wurtzite aluminum nitride, Ga$_{\mathrm{Al}}$–v$_{\mathrm{N}}$ complex, charge -2, spin 1/2, about Cs symmetry, nucleus: N with 4 Al at 1.86 to 1.94 Å, 3.55 Å from the atom with the most spin, mean of 2 alike by hybrid DFT (HSE06) => principal component of A(¹⁴N) with the smallest absolute value 23.9 MHz, ¹⁴N A-tensor eigenvalue of intermediate magnitude 24.1 MHz, ¹⁴N hyperfine A-tensor eigenvalue with the largest absolute value 30.8 MHz, core polarisation term of the ¹⁴N isotropic HFCC -1.79 MHz
beta-silicon nitride (space group P6$_{3}$/m, no. 176), Pd$_{\mathrm{Si}}$, charge 0, spin 1, about C1 symmetry, nucleus: N with 2 Si at 1.71 to 1.72 Å and 1 Pd at 1.88 Å, 1.88 Å from the atom with the most spin by hybrid DFT (HSE06) (remark: the ground state is unsure) => principal component of A(¹⁴N) with the smallest absolute value -0.49 MHz, ¹⁴N A-tensor eigenvalue of intermediate magnitude 3.90 MHz, ¹⁴N hyperfine A-tensor eigenvalue with the largest absolute value 21.0 MHz, core polarisation term of the ¹⁴N isotropic HFCC -8.21 MHz
sinoite (disilicon dinitride oxide), Bi$_{\mathrm{Si}}$, charge -2, spin 1/2, about C1 symmetry, nucleus: N with 2 Si at 1.67 to 1.68 Å and 1 Bi at 2.24 Å, 2.24 Å from the atom with the most spin by hybrid DFT (HSE06) (remark: this charge is never the stable one) => principal component of A(¹⁴N) with the smallest absolute value 6.33 MHz, ¹⁴N A-tensor eigenvalue of intermediate magnitude 7.00 MHz, ¹⁴N hyperfine A-tensor eigenvalue with the largest absolute value 11.7 MHz, core polarisation term of the ¹⁴N isotropic HFCC -1.03 MHz
wurtzite GaN (space group P63mc), Sc on Ga's site next to interstitial N, charge +2, spin 1/2, about Cs symmetry, nucleus: N with 3 Ga at 1.92 to 1.96 Å and 1 Sc at 2.03 Å, 2.8 Å from the atom with the most spin, mean of 2 alike by hybrid DFT (HSE06) => principal component of A(¹⁴N) with the smallest absolute value 1.50 MHz, ¹⁴N A-tensor eigenvalue of intermediate magnitude 1.53 MHz, ¹⁴N hyperfine A-tensor eigenvalue with the largest absolute value 4.64 MHz, core polarisation term of the ¹⁴N isotropic HFCC -0.87 MHz
h-boron nitride (space group P6$_{3}$/mmc, no. 194), Si$_{\mathrm{B}}$–v$_{\mathrm{B}}$ complex, at the measured lattice, charge -1, spin 1/2, about C1 symmetry, nucleus: N with 2 B at 1.39 Å, 2.61 Å from the atom with the most spin by hybrid DFT (HSE06) => principal component of A(¹⁴N) with the smallest absolute value 57.2 MHz, ¹⁴N A-tensor eigenvalue of intermediate magnitude 59.0 MHz, ¹⁴N hyperfine A-tensor eigenvalue with the largest absolute value 96.7 MHz, core polarisation term of the ¹⁴N isotropic HFCC -12.3 MHz
cubic magnesium oxide (space group Fm-3m, no. 225), Ga$_{\mathrm{Mg}}$–N$_{\mathrm{O}}$ complex, charge +1, spin 1/2, about C2v symmetry, nucleus: N with 1 Ga at 1.99 Å and 5 Mg at 2.17 to 2.22 Å, part of the defect and with the most spin by hybrid DFT (HSE06) => principal component of A(¹⁴N) with the smallest absolute value -21.1 MHz, ¹⁴N A-tensor eigenvalue of intermediate magnitude -21.5 MHz, ¹⁴N hyperfine A-tensor eigenvalue with the largest absolute value 87.1 MHz, core polarisation term of the ¹⁴N isotropic HFCC -35.9 MHz
monoclinic HfO2 (space group P21/c), Ta on Hf's site next to interstitial N, charge -3, spin 1/2, about C1 symmetry, nucleus: N with 1 Ta at 2.10 Å, 3 Hf at 2.12 to 2.23 Å and 1 O at 2.38 Å, part of the defect, 2.1 Å from the atom with the most spin by hybrid DFT (HSE06) => principal component of A(¹⁴N) with the smallest absolute value 0.23 MHz, ¹⁴N A-tensor eigenvalue of intermediate magnitude -4.18 MHz, ¹⁴N hyperfine A-tensor eigenvalue with the largest absolute value -4.62 MHz, core polarisation term of the ¹⁴N isotropic HFCC 0.03 MHz
HfSiO4 (space group I41/amd), N on O's site next to N on O's site, charge +1, spin 1/2, about C1 symmetry, nucleus: N with 1 N at 1.37 Å, 1 Si at 1.76 Å and 2 Hf at 2.25 to 2.39 Å, part of the defect, 1.37 Å from the atom with the most spin by hybrid DFT (HSE06) (remark: a lower, rearranged state exists) => principal component of A(¹⁴N) with the smallest absolute value -0.73 MHz, ¹⁴N A-tensor eigenvalue of intermediate magnitude -1.31 MHz, ¹⁴N hyperfine A-tensor eigenvalue with the largest absolute value 36.5 MHz, core polarisation term of the ¹⁴N isotropic HFCC -11.5 MHz
rutile germanium dioxide, N$_{\mathrm{O}}$–N$_{\mathrm{O}}$ complex, charge 0, spin 1, about C2h symmetry, nucleus: N with 3 Ge at 1.91 to 1.94 Å, part of the defect and with the most spin, mean of 2 alike by hybrid DFT (HSE06) => principal component of A(¹⁴N) with the smallest absolute value -4.20 MHz, ¹⁴N A-tensor eigenvalue of intermediate magnitude -4.45 MHz, ¹⁴N hyperfine A-tensor eigenvalue with the largest absolute value 59.3 MHz, core polarisation term of the ¹⁴N isotropic HFCC -21.6 MHz